Relaxed structures from a DFT study of one Cd atom on free-standing monolayer 1H-WSe2 with two neighbouring Se vacancies in the upper face

They can include metastable forms and reference structures, such as a clean host or a free molecule. Learned potentials proposed many of the starting structures, and made any amorphous part.

A slab (CdSe52W27), relaxed in r2SCAN+rVV10:
80
Lattice="14.8463 8.5715 0 -14.8463 8.5715 0 0 0 17" pbc="T T F"
Se 0.849 15.687 6.561
Se -0.841 1.392 6.812
Se -2.489 4.308 6.817
Se 0.827 4.291 6.817
Se 12.382 7.15 6.778
Se -10.733 7.163 6.8
Se -12.346 9.978 6.775
Se 10.709 10.002 6.835
Se -0.809 12.847 6.798
Se 2.455 12.843 6.791
Se 5.777 12.849 6.843
Se -5.779 4.286 6.872
Se 4.126 4.277 6.884
Se 7.424 4.292 6.891
Se -0.828 7.145 6.869
Se 2.481 7.135 6.876
Se 5.781 7.138 6.896
Se -7.431 7.151 6.866
Se -4.134 7.155 6.876
Se 9.094 7.154 6.893
Se -9.074 10.011 6.872
Se -5.779 10.008 6.887
Se -2.477 10.004 6.866
Se 0.824 9.989 6.853
Se 4.125 9.989 6.869
Se 7.424 9.994 6.878
Se -4.126 12.859 6.861
W -0.676 16.521 8.338
W 0.838 2.336 8.409
W -12.514 8.039 8.369
W 0.818 13.938 8.375
W -2.492 2.409 8.461
W -7.442 5.244 8.525
W -4.121 5.24 8.528
W -0.835 5.21 8.507
W 2.459 5.219 8.53
W -9.103 8.099 8.514
W -5.787 8.097 8.544
W -2.477 8.104 8.536
W 0.827 8.095 8.531
W 4.121 8.094 8.549
W 10.796 8.114 8.522
W -10.754 10.918 8.524
W 9.079 10.948 8.533
W -4.113 10.965 8.539
W -0.809 10.969 8.51
W 2.459 10.966 8.507
W 5.767 10.959 8.531
W -5.755 13.813 8.546
W -2.433 13.839 8.474
W 4.087 13.822 8.459
W 5.771 5.231 8.558
W 7.435 8.1 8.555
W -7.432 10.955 8.551
Se -10.871 7.149 10.101
Se -12.493 9.862 10.136
Se -0.751 12.961 10.117
Se 2.401 12.96 10.107
Se -2.296 15.749 10.147
Se 0.792 4.2 10.152
Se -5.784 4.292 10.189
Se -2.46 4.264 10.184
Se 4.096 4.25 10.2
Se -7.464 7.144 10.195
Se -4.126 7.143 10.201
Se -0.824 7.123 10.182
Se 2.463 7.126 10.203
Se 5.776 7.144 10.218
Se 9.131 7.159 10.195
Se -9.107 9.983 10.199
Se -5.769 10.007 10.207
Se -2.451 10.024 10.195
Se 0.826 10.017 10.186
Se 4.104 10.027 10.194
Se 7.424 10.014 10.206
Se 10.778 10.003 10.189
Se -7.412 12.861 10.217
Se -4.066 12.89 10.183
Se 5.722 12.886 10.168
Cd -0.797 1.257 10.439

A slab (CdSe52W27), relaxed in r2SCAN+rVV10:
80
Lattice="14.8463 8.5715 0 -14.8463 8.5715 0 0 0 17" pbc="T T F"
Se -0.833 1.375 6.256
Se 0.766 15.727 6.275
Se -2.484 4.252 6.413
Se 0.841 4.276 6.37
Se -0.822 7.146 6.45
Se -10.738 7.151 6.402
Se -12.362 9.983 6.37
Se 10.758 10.016 6.443
Se -0.782 12.865 6.434
Se 2.447 12.861 6.425
Se -2.444 15.724 6.414
Se -5.77 4.277 6.473
Se 4.134 4.272 6.459
Se -7.428 7.14 6.474
Se -4.123 7.131 6.477
Se 2.485 7.133 6.467
Se 5.782 7.139 6.484
Se 9.085 7.142 6.465
Se -9.069 9.996 6.461
Se -5.77 9.99 6.483
Se -2.462 10.001 6.472
Se 0.833 9.997 6.466
Se 4.127 9.998 6.48
Se 7.438 9.996 6.48
Se -7.42 12.85 6.481
Se -4.117 12.849 6.456
Se 5.78 12.848 6.461
W 0.735 2.319 7.937
W -2.324 2.337 8.034
W -12.5 8.033 7.976
W 14.106 8.155 8.009
W 0.853 13.947 8.044
W -7.425 5.234 8.135
W -4.104 5.208 8.127
W -0.814 5.191 8.067
W 2.46 5.198 8.107
W 5.77 5.226 8.142
W -9.11 8.091 8.118
W -5.776 8.082 8.145
W -2.465 8.086 8.131
W 0.83 8.084 8.125
W 4.124 8.089 8.144
W 7.443 8.091 8.143
W 10.772 8.1 8.098
W -10.743 10.929 8.105
W -7.429 10.94 8.142
W 9.106 10.948 8.133
W -4.111 10.954 8.136
W -0.802 10.967 8.125
W 2.466 10.971 8.128
W 5.779 10.953 8.14
W -5.755 13.809 8.131
W -2.438 13.817 8.087
W 4.094 13.827 8.085
Se 0.772 4.143 9.708
Se -2.398 4.195 9.747
Se -10.87 7.158 9.724
Se -12.542 9.9 9.662
Se 10.863 10.001 9.742
Se -0.753 12.955 9.742
Se -2.378 15.733 9.706
Se 4.095 4.248 9.784
Se -5.759 4.277 9.798
Se -7.458 7.14 9.796
Se -4.107 7.117 9.797
Se -0.814 7.088 9.767
Se 2.463 7.101 9.788
Se 5.781 7.136 9.806
Se 9.126 7.153 9.788
Se -9.111 9.984 9.791
Se -5.767 9.994 9.804
Se -2.451 10.007 9.794
Se 0.83 9.999 9.794
Se 4.116 10.013 9.801
Se 7.45 10.001 9.803
Se -7.413 12.854 9.801
Se -4.082 12.875 9.783
Se 5.74 12.878 9.78
Se 2.432 12.952 9.753
Cd -0.302 0.575 10.744

A slab (CdSe52W27), relaxed in r2SCAN+rVV10:
80
Lattice="14.8463 8.5715 0 -14.8463 8.5715 0 0 0 17" pbc="T T F"
Se -0.839 1.404 5.701
Se 0.816 15.681 5.704
Se -2.475 4.262 5.939
Se 0.852 4.255 5.931
Se -10.719 7.149 5.933
Se -12.376 9.973 5.901
Se 10.754 10.008 5.95
Se -0.783 12.846 5.948
Se 2.473 12.835 5.939
Se -2.43 15.718 5.874
Se 4.144 4.247 6.032
Se -5.762 4.276 6.001
Se -7.415 7.146 6.017
Se -4.115 7.142 6.018
Se -0.811 7.141 5.992
Se 2.5 7.117 6.018
Se 5.801 7.116 6.046
Se 9.111 7.137 6.02
Se -9.076 10.003 6.032
Se -5.764 10.002 6.046
Se -2.459 10 6.02
Se 0.842 9.981 6.002
Se 4.146 9.975 6.018
Se 7.449 9.979 6.019
Se -7.403 12.847 6.05
Se 5.799 12.837 5.99
Se -4.094 12.858 6.017
W -0.698 16.719 7.384
W -2.329 2.308 7.523
W 0.7 2.256 7.48
W -12.525 8.015 7.487
W 0.852 13.937 7.523
W -0.807 5.185 7.606
W 10.838 8.115 7.617
W 4.108 13.818 7.603
W -2.384 13.864 7.613
W -7.415 5.229 7.668
W -4.099 5.208 7.654
W 2.473 5.185 7.661
W 5.783 5.209 7.71
W -9.101 8.086 7.662
W -5.765 8.084 7.694
W -2.452 8.083 7.676
W 0.841 8.073 7.669
W 4.139 8.076 7.694
W 7.468 8.085 7.694
W -10.784 10.894 7.671
W -7.424 10.942 7.71
W 5.794 10.945 7.675
W 9.121 10.944 7.659
W -4.091 10.961 7.694
W -0.789 10.966 7.66
W 2.481 10.956 7.655
W -5.727 13.814 7.693
Se 0.773 4.112 9.238
Se -10.878 7.15 9.239
Se -12.651 9.819 9.224
Se -2.182 15.857 9.209
Se -2.399 4.168 9.257
Se 4.089 4.222 9.347
Se -5.746 4.271 9.327
Se -7.449 7.131 9.338
Se -4.095 7.108 9.338
Se -0.804 7.077 9.312
Se 2.472 7.093 9.338
Se 9.189 7.172 9.325
Se -9.126 9.968 9.347
Se -2.43 10.007 9.341
Se 0.845 9.998 9.328
Se 4.128 10.01 9.339
Se 7.471 10.002 9.34
Se 10.892 10.001 9.265
Se -4.023 12.908 9.324
Se 5.747 12.875 9.31
Se -0.722 12.972 9.262
Se 2.431 12.951 9.254
Se 5.801 7.131 9.361
Se -5.751 9.995 9.361
Se -7.39 12.854 9.368
Cd -0.794 1.481 11.299

A slab (CdSe52W27), relaxed in r2SCAN+rVV10:
80
Lattice="14.8463 8.5715 0 -14.8463 8.5715 0 0 0 17" pbc="T T F"
Cd -13.813 9.166 5.172
Se -0.867 1.419 8.158
Se 0.794 15.686 8.159
Se 12.392 7.157 8.324
Se 2.453 1.418 8.364
Se -2.501 4.274 8.396
Se 0.828 4.265 8.386
Se -10.741 7.16 8.386
Se -0.834 7.154 8.448
Se 10.729 10.021 8.406
Se 2.45 12.843 8.396
Se 5.777 12.847 8.448
Se -0.805 12.856 8.406
Se -5.786 4.288 8.46
Se 4.122 4.258 8.493
Se 7.42 4.286 8.51
Se 2.477 7.126 8.476
Se 5.777 7.127 8.505
Se 9.086 7.147 8.476
Se -7.439 7.157 8.476
Se -4.14 7.153 8.476
Se -9.1 10.016 8.493
Se -5.788 10.014 8.505
Se -2.483 10.012 8.478
Se 0.819 9.992 8.46
Se 4.123 9.985 8.476
Se 7.427 9.99 8.478
Se -4.116 12.87 8.476
W 14.125 8.157 9.833
W 0.675 2.265 9.939
W -12.549 8.027 9.938
W -2.357 2.321 9.983
W 0.83 13.944 9.983
W 4.042 2.336 10.136
W -7.438 5.241 10.126
W -4.122 5.22 10.113
W -0.831 5.198 10.059
W 2.448 5.194 10.12
W -9.125 8.098 10.12
W -2.475 8.095 10.134
W 0.817 8.084 10.126
W 10.815 8.126 10.069
W -0.812 10.977 10.119
W 2.458 10.966 10.113
W 5.771 10.955 10.134
W 9.099 10.955 10.119
W 4.084 13.828 10.059
W -2.403 13.877 10.07
W 5.76 5.221 10.171
W 9.096 5.254 10.152
W -5.788 8.095 10.153
W 4.115 8.086 10.153
W 7.444 8.097 10.153
W -7.447 10.953 10.171
W -4.114 10.973 10.153
Se 2.175 1.258 11.68
Se 0.747 4.122 11.693
Se -2.42 4.182 11.712
Se -10.905 7.161 11.693
Se 12.647 7.304 11.66
Se 10.869 10.009 11.721
Se -0.745 12.984 11.721
Se 2.41 12.96 11.712
Se 4.066 4.235 11.809
Se -5.77 4.282 11.786
Se 7.435 4.295 11.828
Se -7.473 7.142 11.796
Se -4.118 7.12 11.797
Se -0.827 7.088 11.767
Se 2.447 7.103 11.796
Se 5.778 7.143 11.821
Se 9.168 7.184 11.781
Se -9.147 9.978 11.809
Se -5.773 10.007 11.821
Se -2.452 10.018 11.799
Se 0.822 10.008 11.786
Se 4.106 10.02 11.797
Se 7.448 10.013 11.799
Se -4.043 12.922 11.781
Se 5.722 12.886 11.767

A slab (CdSe52W27), relaxed in r2SCAN+rVV10:
80
Lattice="14.8463 8.5715 0 -14.8463 8.5715 0 0 0 17" pbc="T T F"
Cd -1.007 16.557 5.21
Se -0.853 1.425 8.122
Se 0.807 15.695 8.121
Se 2.451 1.416 8.334
Se 12.392 7.155 8.289
Se -5.78 4.29 8.425
Se -2.492 4.277 8.361
Se 0.836 4.264 8.359
Se 2.484 7.128 8.442
Se 9.091 7.15 8.441
Se -10.738 7.164 8.36
Se -7.434 7.159 8.441
Se -4.133 7.155 8.44
Se -0.826 7.155 8.413
Se -2.476 10.013 8.44
Se 0.826 9.994 8.425
Se 4.13 9.988 8.442
Se 7.433 9.993 8.443
Se 10.735 10.022 8.368
Se 2.458 12.847 8.361
Se -4.11 12.872 8.439
Se -0.8 12.858 8.367
Se 5.782 12.85 8.414
Se 4.126 4.261 8.458
Se 7.425 4.288 8.472
Se 5.783 7.13 8.469
Se -9.095 10.016 8.457
Se -5.782 10.016 8.468
W 14.128 8.158 9.792
W -2.35 2.321 9.944
W 0.678 2.268 9.917
W -12.544 8.027 9.918
W 0.835 13.949 9.943
W -0.824 5.201 10.027
W 10.82 8.129 10.035
W 4.091 13.83 10.028
W -2.396 13.879 10.034
W 4.046 2.337 10.098
W -7.432 5.243 10.091
W -4.115 5.222 10.077
W 2.456 5.199 10.088
W 5.766 5.223 10.134
W 9.102 5.256 10.114
W -9.118 8.1 10.087
W -5.782 8.098 10.116
W -2.469 8.097 10.097
W 0.825 8.087 10.092
W 4.121 8.088 10.119
W 7.45 8.099 10.117
W -7.441 10.955 10.132
W -4.108 10.975 10.115
W -0.805 10.979 10.082
W 2.464 10.969 10.078
W 5.777 10.958 10.1
W 9.105 10.957 10.083
Se 12.651 7.304 11.624
Se 2.182 1.262 11.651
Se 0.755 4.13 11.665
Se -2.413 4.181 11.676
Se -0.821 7.092 11.733
Se -10.894 7.162 11.665
Se 9.173 7.185 11.745
Se 10.877 10.01 11.685
Se -4.038 12.924 11.744
Se 5.73 12.888 11.735
Se -0.739 12.986 11.683
Se 2.412 12.965 11.677
Se 4.074 4.237 11.773
Se -5.763 4.285 11.751
Se 7.441 4.296 11.79
Se -7.465 7.145 11.761
Se -4.111 7.122 11.76
Se 2.454 7.107 11.763
Se 5.785 7.145 11.785
Se -9.141 9.982 11.773
Se -5.767 10.01 11.783
Se -2.447 10.021 11.762
Se 0.828 10.012 11.751
Se 4.112 10.023 11.763
Se 7.455 10.016 11.765
